{"compound": "Ag(BF4)F", "space_group": "P4/n", "method": "r2SCAN+rVV10", "E_form [eV per atom]": -2.3}
{"compound": "Mg2BaTe3", "space_group": "P-3m1", "method": "r2SCAN meta-GGA", "E_form [eV per atom]": -1.3}
{"compound": "V2LaNaO5F", "space_group": "Pmma", "method": "r2SCAN meta-GGA", "E_form [eV per atom]": -3.0}
{"compound": "Be3Sc2Th3O12", "space_group": "Ia-3d", "method": "r2SCAN meta-GGA", "E_form [eV per atom]": -3.6}
{"compound": "Cr5Mg2C3", "space_group": "P21/m", "method": "r2SCAN meta-GGA", "E_form [eV per atom]": 0.1}
{"compound": "SnCa2S4", "space_group": "P2/m", "method": "r2SCAN+rVV10", "E_form [eV per atom]": -1.5}
{"compound": "Sr2YMnO5", "space_group": "P21/m", "method": "r2SCAN+U", "E_form [eV per atom]": -3.0}
{"compound": "Y5C3P", "space_group": "Cm", "method": "r2SCAN meta-GGA", "E_form [eV per atom]": -0.6}
{"compound": "NiSi2O5", "space_group": "Pbam", "method": "r2SCAN+U", "E_form [eV per atom]": -2.6}
{"compound": "IrSbTe4", "space_group": "P21", "method": "r2SCAN+rVV10", "E_form [eV per atom]": -0.2}
{"compound": "TaSnO4", "space_group": "C2/c", "method": "r2SCAN+rVV10", "E_form [eV per atom]": -2.5}
{"compound": "NbMgK2Te4", "space_group": "I-42m", "method": "r2SCAN meta-GGA", "E_form [eV per atom]": -0.9}
{"compound": "Hg3As4O12Br2", "space_group": "P-1", "method": "r2SCAN+rVV10", "E_form [eV per atom]": -1.1}
{"compound": "Mg2Cu8Ag10O15", "space_group": "I41/a", "method": "r2SCAN+rVV10", "E_form [eV per atom]": -0.7}
{"compound": "Pb2S", "space_group": "C2/m", "method": "r2SCAN+rVV10", "E_form [eV per atom]": -0.4}
{"compound": "In2TeS5", "space_group": "P-1", "method": "r2SCAN+rVV10", "E_form [eV per atom]": -0.5}
{"compound": "Mo2CoAs3", "space_group": "C2/m", "method": "r2SCAN+rVV10", "E_form [eV per atom]": -0.2}
{"compound": "ScNi2Pd4", "space_group": "Pmma", "method": "r2SCAN meta-GGA", "E_form [eV per atom]": -0.5}
{"compound": "ordered BiTe0.5Se2.5", "space_group": "I4/mmm", "method": "r2SCAN+rVV10", "E_form [eV per atom]": 0.0}
{"compound": "NiGeRuO5", "space_group": "Cc", "method": "r2SCAN+U", "E_form [eV per atom]": -1.4}
{"compound": "Al2Ga2Co3", "space_group": "R-3m", "method": "r2SCAN meta-GGA", "E_form [eV per atom]": -0.3}
{"compound": "CaZrO3", "space_group": "R3c", "method": "r2SCAN meta-GGA", "E_form [eV per atom]": -3.6, "observed": "CaZrO3 (perovskite, Pnma): formation enthalpy = -1766.9 kJ/mol (298.15 K)"}
{"compound": "YLa2Se", "space_group": "P4/nmm", "method": "r2SCAN meta-GGA", "E_form [eV per atom]": -1.0}
{"compound": "SnSb2Se3S", "space_group": "Pmc21", "method": "r2SCAN+rVV10", "E_form [eV per atom]": -0.3}
{"compound": "Sn3AlBa", "space_group": "R-3m", "method": "r2SCAN meta-GGA", "E_form [eV per atom]": -0.4}
{"compound": "Bi2O3", "space_group": "Pnma", "method": "r2SCAN+rVV10", "E_form [eV per atom]": -1.3, "observed": "Bi2O3 (monoclinic, P21/c): formation enthalpy = -574 kJ/mol (298 K)"}
{"compound": "hollandite-type Cr4RbO8", "method": "r2SCAN+U", "E_form [eV per atom]": -2.2}
{"compound": "FeGa2Te4", "space_group": "I-4", "method": "r2SCAN+rVV10", "E_form [eV per atom]": -0.3}
{"compound": "MoSiO5", "space_group": "P4/mnc", "method": "r2SCAN+rVV10", "E_form [eV per atom]": -2.5}
{"compound": "MnPdGe2", "space_group": "C2/m", "method": "r2SCAN meta-GGA", "E_form [eV per atom]": -0.2}
{"compound": "Ti4Fe4La8As3N12S", "space_group": "P4mm", "method": "r2SCAN meta-GGA", "E_form [eV per atom]": -1.5}
{"compound": "Ga2Te3", "space_group": "Cmcm", "method": "r2SCAN+rVV10", "E_form [eV per atom]": -0.2, "observed": "Ga2Te3 (α, F-43m): formation enthalpy = -239 kJ/mol"}